Computed values

Crystal  Space group  Case  Theory  Lowest optical phonon frequency at Γ (imaginary shown as negative) [cm⁻¹]
CdCu<sub>3</sub>S<sub>4</sub>  P3m1, No. 156  -  LDA  33.57
ordered MgTe0.25Se0.25S0.5  Cm, #8  -  revPBE  50.57
TiMoCoAl  Pmmm, No. 47  biaxially strained by +3% in the (010) plane, cell otherwise fixed  PBE  103.9
In<sub>2</sub>NAs  P-4m2, No. 115  -  PBE+D3(BJ)  69.16
Mg<sub>2</sub>Cd<sub>4</sub>Se<sub>3</sub>Te<sub>3</sub>  P3m1, No. 156  -  MACE-MPA-0+D3(BJ) (machine-learned potential)  18.75
Ti<sub>2</sub>CO<sub>2</sub>  I-4m2, No. 119  pressurized to 3 GPa  PBEsol  153.9
TiNbSi<sub>2</sub>  Pmmm, No. 47  +1.5% axial strain in the [010] direction  LDA  -74.55
Sr<sub>2</sub>ScNbO<sub>6</sub>  Pmm2, No. 25  -  MACE-MPA-0 (machine-learned potential)  -115.2
WC-type NbN  P-6m2  +0.5% biaxial strain in the (0001) plane  PET-MAD-S 1.6 (machine-learned potential)  495.2
Ga6P5As  R3  -  SevenNet-0 (machine-learned potential)  80.30
Ta<sub>3</sub>V<sub>3</sub>GaGe  R3, No. 146  -  PET-MAD-S 1.6 (machine-learned potential)  100.4
VMn<sub>2</sub>Tl  Fm-3m, No. 225  -  MACE-MPA-0 (machine-learned potential)  139.2
ZrMoN<sub>2</sub>  P-6m2, No. 187  -  PBEsol  177.0
Ga5YN6  Cm  -  PET-OMat-S (machine-learned potential)  94.27
In<sub>2</sub>AlNSb<sub>2</sub>  P3m1, No. 156  -  MACE-MPA-0 (machine-learned potential)  29.94
CuBi  P63/mmc  +2.4% uniaxial strain along [1-100]  PBEsol  59.51